DFT results

Co3Pt7 (C2/m, no. 12)
functional: DFT (r2SCAN)
enthalpy of formation: -0.1 eV/atom

Ag2Al2Te3S (C2)
functional: HSE06+D3
enthalpy of formation: -0.5 eV/atom

hafnia (Pca2_1, no. 29)
functional: r2SCAN+rVV10
enthalpy of formation: -3.8 eV/atom
lab value: HfO2 (monoclinic, P21/c): formation enthalpy = -1144.7 kJ/mol (298 K)

antiperovskite Mn3CuN (Pm-3m)
functional: DFT (r2SCAN)
enthalpy of formation: -0.3 eV/atom

Na3Cu2FeO6 (C2/m, no. 12)
functional: r2SCAN+U
enthalpy of formation: -1.3 eV/atom

Mg18Hg17GaS36 (C2, no. 5)
functional: r2SCANh
enthalpy of formation: -1.0 eV/atom

Rh2Cd2B (Cmcm, no. 63)
functional: DFT (r2SCAN)
enthalpy of formation: -0.3 eV/atom

Bi2O2(SO4) (P2_1/c, no. 14)
functional: DFT (r2SCAN)
enthalpy of formation: -1.4 eV/atom

Ru2MnSn (Fm-3m, no. 225)
functional: DFT (r2SCAN)
enthalpy of formation: -0.2 eV/atom

RbHf5Te8 (C2/m, no. 12)
functional: DFT (r2SCAN)
enthalpy of formation: -1.0 eV/atom

Lu2NiIn2Sn4 (Cmmm, no. 65)
functional: DFT (PBEsol)
enthalpy of formation: -0.4 eV/atom

Th3AsN3 (R3m, no. 160)
functional: hybrid DFT (HSE06)
enthalpy of formation: -1.7 eV/atom

Zr2WSi2 (P4/mbm, no. 127)
functional: DFT (r2SCAN)
enthalpy of formation: -0.8 eV/atom

L21 Co2TaGa
functional: DFT (r2SCAN)
enthalpy of formation: -0.4 eV/atom

Fe5Ni2 (C2/m)
functional: DFT (r2SCAN)
enthalpy of formation: 0.0 eV/atom

Pb2Y2O7 (Fd-3m, no. 227)
functional: r2SCAN+rVV10
enthalpy of formation: -2.4 eV/atom

SmCu2Si2 (I4/mmm, no. 139)
functional: DFT (r2SCAN)
enthalpy of formation: -0.6 eV/atom

HoTa3O9 (P2_1/m, no. 11)
functional: DFT (r2SCAN)
enthalpy of formation: -3.3 eV/atom

FeCo5Ga2 (P4/mmm, no. 123)
functional: DFT (r2SCAN)
enthalpy of formation: -0.2 eV/atom

Gd2PI2 (P-3m1, no. 164)
functional: r2SCAN+rVV10
enthalpy of formation: -1.7 eV/atom

SrGa2As2 (P2/m)
functional: DFT (r2SCAN)
enthalpy of formation: -0.8 eV/atom

InTaS2 (P-6m2, no. 187)
functional: r2SCAN+rVV10
enthalpy of formation: -1.0 eV/atom

ZrTeSe (P2_1/m, no. 11)
functional: r2SCAN+rVV10
enthalpy of formation: -1.3 eV/atom

MoPd3Pt3 (P6_3/m, no. 176)
functional: DFT (r2SCAN)
enthalpy of formation: -0.2 eV/atom

Hf7TaO16 (P1, no. 1)
functional: r2SCAN0
enthalpy of formation: -3.7 eV/atom

wurtzite-stannite Cu2CdGeS4 (Pmn21)
functional: DFT (r2SCAN)
enthalpy of formation: -0.5 eV/atom

Be2GeSiP4 (I-4, no. 82)
functional: hybrid DFT (HSE06)
enthalpy of formation: -0.4 eV/atom

La2SnAs (R-3m, no. 166)
functional: r2SCAN+rVV10
enthalpy of formation: -1.3 eV/atom

MgAl2Se4 (I-4, no. 82)
functional: r2SCAN+rVV10
enthalpy of formation: -1.2 eV/atom

Mn(NO3)2 (Pa-3)
functional: r2SCAN+U
enthalpy of formation: -0.8 eV/atom
lab value: Mn(NO3)2 (orthorhombic): formation enthalpy = -576.3 kJ/mol, or -0.6637 eV/atom

Zn8Al15MoO32 (R-3m, no. 166)
functional: r2SCANh
enthalpy of formation: -2.8 eV/atom

Zr2SeS2 (C2/m, no. 12)
functional: DFT (r2SCAN)
enthalpy of formation: -1.8 eV/atom